Simulation summary

When CuSmLaBaO₅ (Cmmm) is calculated with r2SCAN+rVV10 (remark: 4f moments left out; the magnetic order is undecided), the highest magnetic moment on any atom is 0.61 Bohr magnetons, the spontaneous magnetization is 0.09 T and the magnetic energy difference ΔE = E_other − EFM (lowest-energy other order) is 0.0 meV per magnetic atom.
In experiments on MnNi3 (Pm-3m), the ordered moment is 3.18 μB (for Mn, ordered alloy, average Mn moment) and the saturation magnetisation is 1.09 T (Cu3Au(L1_2) type, ordered, extrapolated to 0 K, highest reported value). We ran r²SCAN on L12 MnNi3 (Pm-3m) and found that its highest magnetic moment on any atom is 3.54 Bohr magnetons, its spontaneous magnetization is 1.45 T, its absolute value of the spin polarization at EF is 30 % and its magnetic energy difference ΔE = E_other − EFM (lowest-energy other order) is 92 meV per magnetic atom.